{"compound": "amorphous SiO2 with 4.1 OH per nm²", "system": "reaction [CHO2]* + HfCp(NMe2)3 → NMe2* + [CHO2]Hf(C5H5)(NMe2)2 (HfCp(NMe2)3 = (cyclopentadienyl)tris(dimethylamido)hafnium) at a full inhibitor layer of HCOOH (bound by HCOOH + OH* → CHO2* + H2O; 4.1 per nm²), less one molecule per cell,, 1.45 nm² cell, gas at 10 Pa", "method": "transition-state theory on rev-vdW-DF2//r2SCAN+rVV10", "remark": "not checked against measurements; from a constrained structure, not a true saddle; one patch of a glass that a learned potential made; the slab has a lower form; with estimated vibrations", "log k (base 10, k in s⁻¹) for the surface reaction from the adsorbed state at 250 °C": 1.9}
{"compound": "a-Si3N4 with 4.3 NH2/nm² and 4.3 NH/nm²", "system": "reaction [C5H7O2]* + MoCl5 → Cl* + [C5H7O2]MoCl4 at a full inhibitor layer of acetylacetone (enol) (bound by Hacac + NH2* → C5H7O2* + NH3; 3.4 per nm²), less one molecule per cell,, surface cell area 1.16 nm², p = 10 Pa", "method": "transition-state theory on optB88-vdW//r2SCAN+rVV10", "remark": "not checked against measurements; its edge-sharing tetrahedra may be unusually reactive; one patch of a glass that a learned potential made; the slab has a lower form; with estimated vibrations", "log k (base 10, k in s⁻¹) for the surface reaction from the adsorbed state at 400 °C": -10.8}
{"compound": "Ru(0001) (clean surface)", "system": "reaction [C5H14NSi]* + Ta(NMe2)5 → NMe2* + [C5H14NSi]Ta(NMe2)4* (Ta(NMe2)5 = pentakis(dimethylamido)tantalum) at a full inhibitor layer of (dimethylamino)trimethylsilane (bound by SiMe3(NMe2) → SiC5H14N* + ½ H2; 1.9 per nm²), less one molecule per cell,, surface cell area 1.57 nm², p = 10 Pa", "method": "transition-state theory on optB88-vdW//r2SCAN+rVV10", "remark": "not checked against measurements; from a constrained structure, not a true saddle; with estimated vibrations", "log k (base 10, k in s⁻¹) for the surface reaction from the adsorbed state at 250 °C": -23.6}
{"compound": "amorphous Al2O3 with 7.2 OH per nm²", "system": "reaction O-H* + MoCl5 → O-MoCl4* + HCl at a full inhibitor layer of pivalic acid (bound by tBuCOOH + OH* → C5H9O2* + H2O; 3.6 per nm²), 1.11 nm² cell, gas at 10 Pa", "method": "transition-state theory on HSE06-D3(BJ)//r2SCAN+rVV10", "remark": "not checked against measurements; from a constrained structure, not a true saddle; one patch of a glass that a learned potential made; the slab has a lower form; with estimated vibrations", "log k (base 10, k in s⁻¹) for the surface reaction from the adsorbed state at 400 °C": -22.4}
{"compound": "amorphous HfO2 with 6.7 OH per nm²", "system": "reaction O-H* + Hf(NMe2)4 → O-Hf(NMe2)3* + HNMe2 (Hf(NMe2)4 = tetrakis(dimethylamido)hafnium) at a full inhibitor layer of benzenethiol (bound by PhSH + OH* → C6H5S* + H2O; 4.2 per nm²), less one molecule per cell,, 1.19 nm² cell, gas at 10 Pa", "method": "transition-state theory on HSE06-D3(BJ)//r2SCAN+rVV10", "remark": "not checked against measurements; a surface atom is drawn up, over an unknown barrier; from a constrained structure, not a true saddle; one patch of a glass that a learned potential made; with estimated vibrations", "log k (base 10, k in s⁻¹) for the surface reaction from the adsorbed state at 250 °C": -4.8}